Calculations on randomly distributed Ni_W substitutional defects in cubic wolfram (space group Im3̄m, cubic) (concentration of 12.0 per 100 host sites) with DFT-PBEsol yield a mass density of 18.7 g/cm^3 and a volumetric strain with respect to the ideal crystal with an equal number of sites (error bar of at least 0.5 percentage points) of -3.3 %.

Calculations on tetragonal HfO₂:Sc,P (P42/nmc, 3.12% Sc and 3.12% P relative to all cations) (σ = 0, single SQS configuration, Hf₃₀ScPO₆₄) with r2SCAN+rVV10 yield a ρ of 10.167 g/cm^3.

With r2SCAN+rVV10, we obtain for monoclinic Hf₀.₅Zr₀.₅O₂, space group P21/c, with Ca on 3.12% and Ta on 6.25% of cation sites (σ = 0, single SQS configuration, Zr₁₅Hf₁₄Ta₂CaO₆₄) a ρ of 7.943 g/cm^3 and an effective polar phonon frequency of 344 1/cm.

Calculations on Sn-doped monoclinic ZrO₂ (P21/c) with 6.25% of cation sites substituted (coherent with the (111) plane of the polar phase at 0% biaxial strain, in its own most stable orientation, one SQS supercell (Zr₃₀Sn₂O₆₄)) with r2SCAN+rVV10 (remark: the monoclinic phase is strongly distorted) yield a ρ of 5.833 g/cm^3 and an effective polar phonon frequency of 288 1/cm.